Calculated properties

crystal	symmetry	system	functional	remark	result
Rh	Fm-3m	free-standing 0.66 nm thick (111) film, 3 atomic layers, with 8 N atoms/nm² adsorbed in an ordered layer on the top face	r2SCAN meta-GGA	magnetic here, unlike the bulk, perhaps spuriously; the adsorbed layer is unstable against desorbing as molecules	perpendicular offset Δz of N above the highest-lying atom of the film 1.08 Å; minimum distance between adsorbed N and its nearest Rh neighbor 1.85 Å
RuAl	Pm-3m	free-standing 0.78 nm thick (111) film, 9 atomic layers, both faces Al-terminated, with 6.5 N atoms/nm² adsorbed in an ordered layer on the top face	r2SCAN meta-GGA	the adsorbed layer is unstable against desorbing as molecules	perpendicular offset Δz of N above the highest-lying atom of the film 0.33 Å; minimum distance between adsorbed N and its nearest Ru neighbor 1.90 Å; minimum distance between adsorbed N and its nearest Al neighbor 2.14 Å
cubic Al₃Sc (scandium trialuminide)	Pm3̄m, no. 221	unsupported 1.18-nm-thick nanosheet with (111) faces, made, thickness: 5 atomic layers, adsorbate: N (ordered, top side only), coverage: 3.5 atoms/nm²	r2SCAN meta-GGA	-	perpendicular offset Δz of N above the highest-lying atom of the film 0.66 Å; minimum distance between adsorbed N and its nearest Al neighbor 1.82 Å; minimum distance between adsorbed N and its nearest Sc neighbor 1.98 Å